BaPtCuAl$_{5}$ in Imm2, no. 44 / r²SCAN / 5d-projected local density of states at the Fermi level per eV per barium atom: 0.31 / 5d-projected local density of states at the Fermi level per eV per platinum atom: 0.17 / 3d-projected local density of states at the Fermi level per eV per copper atom: 0.068 / 3p-projected local density of states at the Fermi level per eV per aluminum atom: 0.25
Dy$_{5}$Ni$_{2}$Sb in I4/mcm, no. 140 / r²SCAN / 5d-projected local density of states at the Fermi level per eV per dysprosium atom: 0.84 / 3d-projected local density of states at the Fermi level per eV per nickel atom: 0.35 / 5s-projected local density of states at the Fermi level per eV per antimony atom: 0.025 / 5p-projected local density of states at the Fermi level per eV per antimony atom: 0.13